Computed values

Compound, Space group, Case, Method, Remark, Result
porous organosilicate glass (SiCOH) with two methyl groups to three Si (modelled as Si27C18O45H54), -, "reaction Si-CH3 + HBr → Si-Br + CH4 of one molecule with one Si-CH3 bond, at one 1.84 Å bond picked for a low transition state, with the attacked Si bonded to 3 O and 1 C, and the leaving C to 3 H and 1 Si at angles of 111°, 111° and 111° to the bond", transition-state theory on r2SCAN+rVV10, not checked against measurements; the glass is a bond-switching model; no tunnelling or back reaction, "log10 of the pre-exponential factor in s⁻¹ at 25 °C, including the zero-point contribution 11.7; log10 of the rate constant in s⁻¹ from the pre-reaction complex at 400 °C -0.5; log10(r/s⁻¹) for the per-bond rate r at 400 °C and an equilibrium gas pressure of 1 bar -4.7; log10 of the pre-exponential factor in s⁻¹ at 400 °C, including the zero-point contribution 12.1; log10 of the rate constant in s⁻¹ from the pre-reaction complex at 900 °C 5.0; log10(r/s⁻¹) for the per-bond rate r at 900 °C and an equilibrium gas pressure of 1 bar -0.2"
h-boron nitride, "P6_3/mmc, no. 194", "Mg-B pair (Mg(B)–B(N)), at the measured lattice, charge +2, spin 1/2, about Cs symmetry, nucleus: B with 3 N at 1.44 to 1.47 Å, 2.66 Å from the atom with the most spin, mean of 2 alike", r2SCAN on HSE06 geometries, in a test radical the isotropic part was over 25% off the all-electron value, isotropic hyperfine parameter a for ¹¹B 5.56 MHz; ¹¹B anisotropic hyperfine constant b (A∥ = a + 2b) 0.94 MHz
(101)-oriented α-cristobalite SiO2 with a single-silanol surface concentration of 4.9 × 10¹⁴ cm⁻², -, "Pd atom (in a molecule with no bond to the surface; bonded to 4 O) of intact adsorbed Pd(acac)2, coverage 0.61 per nm²", PBEsol ΔSCF on r2SCAN+rVV10 geometries, not checked against measurements; less sure for a transition metal in a compound, core-level Pd 3d5/2 binding-energy shift (relative to Pd bonded to 4 O in gaseous Pd(acac)2) 0.67 eV
diffusion of the pair of substitutional C and a vacancy on Si sites along the Σ5 (310)[001] symmetric tilt grain boundary in fluorite CoSi2, -, -, RPBE, not checked against measurements; a path might leave an antisite behind; not relaxed in its magnetic state; a lower path may exist, "activation energy for migration along [001] 2.08 eV; excess migration barrier over bulk for the easiest direction 0.77 eV; migration barrier in the easiest direction minus the bulk's, plus the segregation energy -1.67 eV"
amorphous In-Ga-Zn oxide (In:Ga:Zn = 2:1:3), -, "O atom (bonded to 1 Ga and 2 Zn at 1.82 to 1.92 Å), defect-free, quenched sample 7", LAK on r2SCAN geometries, such values missed their lab check; a learned potential made the glass, ¹⁷O quadrupolar coupling constant C_Q -2.98 MHz
amorphous phase of Co65Mo35, -, "melt-quenched, begun with parallel moments", PBEsol, a learned potential made the glass, density 9.98 g/cc
bilayer of GaSe-type GaInS2 (S-In-Ga-S from the bottom) on PtSe2 in AbC BaaB stacking, -, "sites lettered from the bottom, anions in capitals, strained to a common lattice", rev-vdW-DF2, not checked against measurements, dipole potential step (upper vacuum relative to lower vacuum) 329.7 mV; in-plane rigid-layer mode frequency 15.2 1/cm; rigid-layer LBM frequency 27.0 1/cm
reaction Al(CH3)3F* + ZrF3* → Al(CH3)2F* + Zr(CH3)F3* on Al-terminated D023-ZrAl3(110), -, -, optB88-vdW//rev-vdW-DF2, "the same calculation in rev-vdW-DF2 missed its lab check; the saddle is only one stage's, and another may be higher; DFT didn't follow the whole path", E_act vs. separately adsorbed reactants 0.35 eV
cubic diamond (carbon), -, "Be at a substitutional site, charge +1, spin 3/2, about Td symmetry", r2SCAN on HSE06 geometries, such values missed their lab check; not corrected for spin contamination; values under 150 MHz may be the supercell's, electron spin dipole-dipole part of the fine-structure parameter D 0.00 MHz; magnitude of the transverse zero-field splitting from dipolar spin-spin coupling alone 0.00 MHz
gaseous MnCp(CO)(NH3), -, name: ammine(carbonyl)(cyclopentadienyl)manganese, ωB97X-D3(BJ), a ground state's spin is unsure, charge on the Mn atom from Hirshfeld population analysis (HPA) 0.08 e; Cp ligand charge (Hirshfeld) -0.12 e; Hirshfeld charge on the CO ligand -0.23 e; Hirshfeld fragment charge of the coordinated ammonia molecule 0.27 e; unpaired spin population on manganese from Hirshfeld analysis 2.06; integrated spin density on the cyclopentadienyl moiety (Hirshfeld partitioning) 0.07
chlorine substituting for oxygen in amorphous indium gallium zinc oxide (In:Ga:Zn = 3:1:1), -, mean over sites, HISS, a learned potential made the glass; not checked against measurements; a lower hop is often missed; one hop doesn't show how mobile it is, lowest single-jump migration energy of Cl (charge +1) 1.79 eV
reaction Al(N(CH3)3)* → Al* + N(CH3)3* on Rh(111) precovered with 9.9 AlCl per nm², -, 1.01 nm² cell, optB88-vdW//rev-vdW-DF2, "this method puts whole depositions too far uphill; the surface itself rearranges; the layer rearranges into a higher form than its reference, and a lower one may exist; an adsorbed state may be short-lived", reaction energy for separately adsorbed reactants and products -0.21 eV
amorphous ternary oxide containing indium and zinc in a mole ratio of 2 to 1, -, "O atom (bonded to 3 In and 1 Zn; to 3 In and 2 Zn without the defect; 3.79 Å from the defect) at interstitial H (charge +1; as a hydroxyl; nearest metals In at 2.5 Å, In at 2.6 Å, Zn at 2.7 Å, In at 2.8 Å and Zn at 2.9 Å)", r2SCAN, "not checked against measurements; a learned potential made the glass; without the cell's charged background, about 0.2 eV higher per unit of positive charge; with the core hole its sign may differ", initial-state oxygen 1s core-electron binding energy minus its mean value in the film without defects -0.37 eV; initial-state chemical shift of the O 1s XPS binding energy from the same atom's defect-free value -0.09 eV
reaction Cu(P(CH3)3)Cp(g) + 1/2 chd(g) → Cu(s) + 1/2 C6H6(g) + CpH(g) + P(CH3)3(g), -, "chd: 1,3-cyclohexadiene", rev-vdW-DF2, "this method missed its lab check, putting depositions too far uphill", ΔE_rxn (electronic) -0.45 eV; reaction free energy at 200 °C with each gas at 1 bar -1.12 eV; reaction free energy at 300 °C with each gas at 1 bar -1.24 eV; reaction free energy at 400 °C with each gas at 1 bar -1.36 eV
2H-molybdenum disulphide, "P6_3/mmc, no. 194", Cu at the Mo position, DD-RSH-CAM, this method missed its lab check, upper limit of the stable charge-state range 0.00 e; lowest stable charge state q -2 e
gaseous propionic acid (EtCOOH), -, "C atom (bonded to 2 H and 2 C), isolated molecule", all-electron r2SCAN ΔSCF on r2SCAN+rVV10 geometries, -, C 1s CLS relative to C coordinated to 4 H in an isolated CH4 molecule 0.57 eV
dissociation of SiH3CH3* into SiH2CH3* and H* on Si-terminated hexagonal MoSi2(10-11), -, -, r2SCAN+rVV10//rev-vdW-DF2, the same calculation in rev-vdW-DF2 missed its lab check, "transition-state energy relative to the adsorbed reactant 0.42 eV; apparent activation barrier, referenced to the gas-phase reactant 0.10 eV"
orthorhombic Al6Re, "Cmcm, no. 63", "vacancy-O pair (V(Al)–O(i)), vacancy on the 8f Al site, in a hole beside the vacant site", RPBE + defect scattering theory, "not checked against measurements; only the initial slope, as a whole at.% may add far less", orientationally averaged specific residual resistivity (dilute limit) 74.6 μΩ cm per at.%
clean monoclinic ZrO2(-111) surface, -, "surface O atom (bonded to 3 Zr, and to Si of the adsorbate; 0.5 Å below the adsorbate-free surface's top heavy atom) beside intact adsorbed SiH2(NHtBu)2, coverage 0.75 per nm²", HSE06 ΔSCF on r2SCAN+rVV10 geometries, "its lab check passed, but had no case like this", "O 1s core ionization energy (relative to the vacuum level of the surface with no adsorbate, calibrated using one experimental peak) 535.98 eV; O 1s core-level shift with respect to the substrate line 0.80 eV"
clean GaN(10-10) surface, -, "ordered monolayer of the thiol C12H23F3S (R-SH → RS* + H*, R = 12,12,12-trifluorododecyl, H* on a surface anion)", rev-vdW-DF2, this kind of calculation missed its lab check, "grafting density giving the lowest per-molecule energy (of 2.43, 3.04 and 4.06) 3.04 molecules/nm²"
hexagonal GaN (P63mc) with Sn substituting for 2.78% of the N atoms (1.2×10²¹ cm⁻³), -, "periodic array of neutral dopants, at the undoped r2SCAN lattice, no spin-orbit coupling", LAK on r2SCAN geometries, not checked against measurements, "change in VBM energy due to doping, with the host atom cores as reference -0.112 eV; remaining spectral weight at the top of the valence band 79 %; Sn character of the VBM 0.6 %; VBM spin splitting (minority − majority) 0.014 eV; ΔE_CBM (doped minus undoped, host cores aligned) 0.067 eV; conduction-band-edge spectral weight after doping 91 %"
the reaction HCOOH* → HCOO* + H* on Mo(110) precovered with 4.5 N(CH3)2 per nm², -, 1.12 nm² cell, harmonic transition-state theory on optB88-vdW//rev-vdW-DF2, "the same calculation in rev-vdW-DF2 missed its lab check on clean surfaces' barriers; the layer rearranges into a higher form than its reference, and a lower one may exist; the barrier may be too high, as the path starts above the reactants' lowest state", log₁₀ of the forward rate constant kf (s⁻¹) at 200 °C 10.1; log₁₀ of the forward rate constant kf (s⁻¹) at 300 °C 10.7; log₁₀ of the forward rate constant kf (s⁻¹) at 400 °C 11.2
InAs(111)B-2×2 free of foreign adsorbates, -, "reaction AsH2C(CH3)3(g) → AsHC(CH3)3* + H* (dissociative adsorption) at two atoms of one trimer (bare As and bare As), 1.92 nm² cell", RPBE//r2SCAN+rVV10, not checked against measurements, "binding energy before reaction (negative if bound) 0.24 eV; reaction energy ΔE, separated reactants → product 0.68 eV"
bare Al(111), -, "surface Al atom (bonded to 8 Al, and to O of the adsorbate; level with the adsorbate-free surface's top heavy atom; one of 2 alike) beside the adsorbed product of the step OMe* → O* + CH3* (earlier: OMe is adsorbed alone), coverage 0.91 per nm²", r2SCAN+rVV10, the product may have lower forms, length of the shortest aluminum–aluminum bond 2.79 Å; Al-Al bond length (max) 2.89 Å; substrate–adsorbate bond distance d(Al–O) 1.83 Å